Compound & Space group & Case & Method & Remark & Result \\
\hline
oxygen interstitial defect in a-In-Zn-O, In/Zn = 5/1 & - & at a site where it rests at charge 0 as a peroxide ion, with O bonded to Zn at 1.98 Å, Zn at 2.05 Å, In at 2.22 Å, and O bonded to Zn at 2.01 Å, In at 2.42 Å, In at 2.44 Å, Fermi level at the conduction band minimum, against ½O2 & hybrid DFT (HSE06) & a learned potential made the glass; not checked against measurements, and a related check on crystals missed; one site in one model & formation energy (charge 0) 0.63 eV \\
gas-phase electron-impact dissociative ionization GeOI + e⁻ → I⁺ + GeO + 2e⁻ & - & - & PBE0-D3(BJ)//ωB97X-D3(BJ) & not checked against measurements & thermochemical threshold energy at 0 K 10.94 eV \\
Pt in place of one Mo atom in the top plane of the Mo(110) surface & - & - & BEEF-vdW on rescaled rev-vdW-DF2 geometries & the same calculation in rev-vdW-DF2 missed its lab check on pure metals & substitution energy (Pt taken from solid Pt, Mo returned to solid Mo) -0.95 eV; segregation energy (from the like site 4.4 Å deep, negative if this site is favored) -1.34 eV \\
β-phase Si3N4(0001) with surface group densities of 6.0 nm⁻² (NH2) and 6.0 nm⁻² (NH) & - & reaction N-H* + Hf(OMe)4 → N-Hf(OMe)3* + MeOH (first ligand exchange), 1.50 nm² supercell & RPBE//r2SCAN+rVV10 & not checked against measurements & adsorption energy before reaction (negative if bound) 0.12 eV; reaction energy (from the separated reactants to the separated products) 0.86 eV; reaction energy (from the separated reactants to the separated products, at the best site found) 1.11 eV; reaction energy (from the separated reactants to the adsorbed products, before desorption) 0.67 eV; desorption energy of the gaseous product 0.18 eV \\
HfZrO4 & Pc & complex formed by the Zr vacancy and a H interstitial defect (V(Zr)–H(i)), polar orthorhombic phase, Hf and Zr in alternate (001) planes, charge -1, C1 symmetry, local vibrational mode: the 3rd highest of 3, mainly a stretch of O-O & RPBE at r2SCAN's lattice & its lab check passed, but had no case like this & harmonic wavenumber 821 cm-1 \\
SiClI2_ad → SiClI_ad + I_ad on δ-Ni2Si (100) (Ni-terminated, axes b < a < c) & - & - & harmonic transition-state theory on r2SCAN+rVV10//rev-vdW-DF2 & the same calculation in rev-vdW-DF2 missed its lab check on barriers; a bond is so stretched that an adsorbate may be little more than its pieces; the path may not begin at the reactant's pose; no saddle was found on the path & log10 of the forward rate constant in s⁻¹ (200 °C) 12.8; log10 of the forward rate constant in s⁻¹ (300 °C) 12.9; log10 of the forward rate constant in s⁻¹ (400 °C) 13.0 \\
Si (Fd-3m) with Sn on 0.781% of the Si sites (3.9×10²⁰ cm⁻³) & - & periodic array of neutral dopants, at the undoped r2SCAN lattice, no spin-orbit coupling & HSE06 on r2SCAN geometries & not checked against measurements & band velocity relative to the undoped band's (corrected for the array's band folding, conduction band, at the level that one electron per dopant would reach) 1; spectral weight kept by the unfolded band (conduction band, at the level that one electron per dopant would reach) 99 %; share of the band on Sn (conduction band, at the level that one electron per dopant would reach) 1.0 %; share of the band on the replaced atom before doping (conduction band, at the level that one electron per dopant would reach) 0.8 % \\
bare a-InGaZnO4 & - & C atom (bonded to 3 H and N; C-N 1.44 Å; one of 7 alike) of intact adsorbed Sn(NMe2)4, θ = 0.86 nm⁻² & HSE06 ΔSCF on r2SCAN+rVV10 geometries & not checked against measurements; one small patch, and a learned potential made the glass & core-level C 1s binding-energy shift (relative to C bonded to 3 H and N in gaseous Sn(NMe2)4) 0.59 eV \\
isolated Mn⁰–Ta⁰ atom pair & - & CM-frame energies, classical scattering off the repulsive wall of the lowest electronic state found & scalar-relativistic r2SCAN & not checked against measurements & momentum-transfer cross section (at 100 eV) 3.77 Å²; momentum-transfer cross section (at 300 eV) 2.54 Å²; momentum-transfer cross section (at 1000 eV) 1.50 Å²; momentum-transfer cross section (at 3000 eV) 0.831 Å² \\
rutile (TiO2) & - & Bi incorporated on the Ti sublattice (Bi(Ti)) & DD-RSH-CAM & spin-orbit coupling matters here, and is left out; this method missed its lab check & transition level above valence band (+1/-1) 2.36 eV; transition level below conduction band (+1/-1) 1.72 eV \\
amorphous Al2O3 film surface with an areal OH density of 7.2/nm² & - & reaction O-H* + MoO2Cl2 → O-MoO2Cl* + HCl at a full inhibitor layer of ethanethiol (bound by EtSH + OH* → C2H5S* + H2O; 4.5 per nm²), less one molecule per cell,, in-plane cell area 1.11 nm², pressure of the gas 10 Pa & transition-state theory on r2SCAN+rVV10 & not checked against measurements; one patch of a glass that a learned potential made; the slab has a lower form; with estimated vibrations & log10 of the net rate per site in s⁻¹, ignoring competing reactions (250 °C) 4.1; log10 of the net rate per site in s⁻¹, ignoring competing reactions (400 °C) 3.4; log10 of the net rate per site in s⁻¹, ignoring competing reactions (550 °C) 2.6 \\
gaseous TaH2 & - & name: tantalum dihydride & ωB97X-D3(BJ) & a ground state's spin is unsure & Hirshfeld charge on the Ta atom 0.34 e; Hirshfeld charge on each H atom -0.16 e; Hirshfeld spin population on the Ta atom 2.94; Hirshfeld spin population on each H atom 0.02 \\
the reaction CH3NH* → CH3* + NH* on Al-terminated RuAl(100) & - & - & r2SCAN+rVV10//rev-vdW-DF2 & not checked against measurements & reaction energy (each species adsorbed separately) 0.06 eV \\
loss of H⁻ from AlH(NiPr2) on gas-phase electron attachment to leave neutral Al(NiPr2) & - & - & r2SCAN-D4//ωB97X-D3(BJ) & not checked against measurements & thermochemical threshold energy at 0 K 1.29 eV \\
MoP & P-6m2 & self-supporting film (orientation (0001), thickness 1.11 nm), thickness 7 atomic layers, two Mo-terminated surfaces, plus an ordered top-side F adlayer, areal density 5.5 at./nm², T = 300 K, I ∥ [11-20] & PBEsol on rescaled r2SCAN geometries & not checked against measurements; functionals differ widely on its moments & ballistic conductance per width (Fermi level shifted by -0.2 eV) 9.09 G₀/nm; ballistic conductance per width (Fermi level shifted by -0.1 eV) 8.94 G₀/nm; ballistic conductance per width (Fermi level shifted by +0.1 eV) 7.34 G₀/nm; ballistic conductance per width (Fermi level shifted by +0.2 eV) 6.86 G₀/nm \\
bare Ru(0001) surface & - & reaction MoO2Cl2 → MoO2Cl* + Cl* at a full inhibitor layer of trimethoxy(propyl)silane (bound by Si(nPr)(OMe)3 → SiC6H15O3* + ½ H2; 1.9 per nm²), in-plane cell area 1.57 nm², pressure of the gas 10 Pa & transition-state theory on r2SCAN+rVV10 & not checked against measurements; from a constrained structure, not a true saddle; the adsorbed precursor is ionized, so this holds only at about one per cell; the inhibitors move aside, over an unknown barrier; the rate leaves out the wait in a deeper state, so may be far too fast; the top may be a constrained point on the way into the layer; with estimated vibrations & log10 of the prefactor of the reaction from the adsorbed state in s⁻¹ (400 °C) 12.2; log10 of the rate constant of the reaction from the adsorbed state in s⁻¹ (400 °C) 8.7 \\